The nitrogen-hydrogen pair (N_i–H_i) in monoclinic hafnium oxide (charge +1, spin 1/2, about C1 symmetry, nucleus: Hf with 7 O at 2.05 to 2.33 Å and 1 N at 2.18 Å, 2.18 Å from the atom with the most spin) was studied in HSE06 (remark: this charge is never the stable one), where its local spin population from Voronoi analysis equals -0.006 electrons and its d contribution to the site's PAW-sphere spin magnetisation equals -0.006 electrons.
Within PBEsol on HSE06 geometries, the zinc-germanium pair (Zn_Si–Ge_Si) in c-silicon (charge +1, spin 3/2, about C3v symmetry, nucleus: Ge with 3 Si at 2.39 Å and 1 Zn at 2.49 Å, part of the defect, 2.49 Å from the atom with the most spin) (remark: the ground state is unsure; probably depends on the cell's size; sensitive to the k-mesh) is found to have a local spin population from Voronoi analysis of 0.178 electrons.
O on C's site next to a vacancy of Si in 4H-SiC [P63mc] (4H polytype, charge +1, spin 3/2, on the hexagonal site of C and the quasi-cubic site of Si, about Cs symmetry, nucleus: Si with 4 C at 1.84 to 1.89 Å, 1.84 Å from the atom with the most spin, mean of 3 alike) was studied in PBEsol on HSE06 geometries (remark: a state with opposed spins is lower; not HSE06's ground state), where its local spin population from Voronoi analysis equals 0.013 electrons.
Within PBEsol on HSE06 geometries, substitutional magnesium on the gallium site in monoclinic gallium oxide (charge +1, spin 1, on the Ga site with 6 O at a mean 2.00 Å, about C1 symmetry, nucleus: Ga with 4 O at 1.82 to 1.90 Å, 4.3 Å from the atom with the most spin, mean of 2 alike) is found to have a local spin population from Voronoi analysis of -0.002 electrons.
Within DD-PBE0 on HSE06 geometries, the carbon-boron pair (C_Si–B_Si) in β-silicon nitride (charge 0, spin 1/2, about C1 symmetry, nucleus: Si with 4 N at 1.72 to 1.73 Å, 1.72 Å from the atom with the most spin, the lower in isotropic coupling's size of 2 such) is found to have a local spin population from Voronoi analysis of 0.011 electrons.
Within HSE06, substitutional titanium on the hafnium site in ordered Hf0.5Zr0.5O2 [Pc] (polar orthorhombic phase, Hf and Zr in alternate (001) planes, charge -1, spin 1/2, about C1 symmetry, nucleus: Ti with 7 O at 2.03 to 2.42 Å, part of the defect and with the most spin) is found to have a local spin population from Voronoi analysis of 0.909 electrons, a PAW-sphere s spin population of the atom of 0.005 electrons, a spin-up minus spin-down p occupation in the atom's PAW sphere of 0.006 electrons and a d contribution to the site's PAW-sphere spin magnetisation of 0.876 electrons.
Within PBEsol on HSE06 geometries, substitutional magnesium on the silicon site in quartz (silica) [P3221] (charge -1, spin 1/2, about C1 symmetry, nucleus: Si with 4 O at 1.56 to 1.64 Å, 3.65 Å from the atom with the most spin) (remark: HSE06, which gave the structure, may spread the hole too far) is found to have a local spin population from Voronoi analysis of 0.000 electrons.
Hydrogen in an interstitial position in hexagonal lanthanum oxide [P-3m1] (charge 0, spin 1/2, about D3d symmetry, nucleus: La with 7 O at 2.35 to 2.75 Å, 4.81 Å from the atom with the most spin, mean of 6 alike) was studied in PBEsol on HSE06 geometries (remark: this charge is never the stable one), where its local spin population from Voronoi analysis equals 0.005 electrons.
Within r2SCAN on HSE06 geometries, substitutional oxygen in cubic diamond (carbon) (charge -1, spin 1/2, about Cs symmetry, nucleus: C with 3 C at 1.47 to 1.49 Å, with the most spin) is found to have a local spin population from Voronoi analysis of 0.553 electrons.
Within HSE06, the vacancy-chlorine pair (v_O–Cl_O) in monoclinic zirconia [P21/c] (charge -2, spin 1/2, on the O site with 4 Zr at a mean 2.21 Å and the O site with 3 Zr at a mean 2.09 Å, about C1 symmetry, nucleus: Zr with 6 O at 2.10 to 2.30 Å, with the most spin) is found to have a local spin population from Voronoi analysis of 0.234 electrons, a PAW-sphere s spin population of the atom of 0.014 electrons, a spin-up minus spin-down p occupation in the atom's PAW sphere of 0.001 electrons, a d contribution to the site's PAW-sphere spin magnetisation of 0.142 electrons and a f-orbital spin population in the atom's PAW sphere of 0.001 electrons.
Interstitial F in zinc-blende SiGe [F-43m] (an ordered alloy, charge 0, spin 1/2, about Cs symmetry, nucleus: Ge with 4 Si at 2.38 to 2.41 Å, 3.26 Å from the atom with the most spin) was studied in HSE06 (remark: this charge is never the stable one), where its local spin population from Voronoi analysis equals 0.017 electrons, its PAW-sphere s spin population of the atom equals 0.004 electrons, its spin-up minus spin-down p occupation in the atom's PAW sphere equals -0.004 electrons and its d contribution to the site's PAW-sphere spin magnetisation equals 0.004 electrons.
Within PBEsol on HSE06 geometries, nitrogen on the oxygen site in Si2N2O (disilicon dinitride oxide) [Cmc21] (charge 0, spin 1/2, about Cs symmetry, nucleus: Si with 1 O at 1.62 Å and 3 N at 1.72 Å, 4.17 Å from the atom with the most spin, mean of 2 alike) is found to have a local spin population from Voronoi analysis of 0.004 electrons.
Within PBEsol on HSE06 geometries, F on As's site in zinc-blende GaAs [F-43m] (charge +1, spin 1/2, about Cs symmetry, nucleus: Ga with 4 As at 2.45 to 2.46 Å, 4.04 Å from the atom with the most spin, mean of 2 alike) (remark: this charge is never the stable one) is found to have a local spin population from Voronoi analysis of 0.021 electrons.
Tungsten in an interstitial position in corundum (alumina) (charge +1, spin 1/2, about Ci symmetry, nucleus: Al with 6 O at 1.83 to 1.98 Å, 3.69 Å from the atom with the most spin, mean of 2 alike) was studied in DD-PBE0 on HSE06 geometries, where its local spin population from Voronoi analysis equals 0.001 electrons.